First-principles data

rev-vdW-DF2 gives the transition state for diffusion of H into the ferromagnetic Ni(100) surface (1.8 H atoms/nm², between its most stable site up to 2.15 Å deep and that 2.15 to 4.3 Å deep) a signed vertical distance of H above the clean slab's top atoms of -2.23 Å, a closest hydrogen–nickel contact distance of 1.55 Å, a Bader charge on H of -0.18 e and a change in slab magnetic moment of -0.7 Bohr magnetons.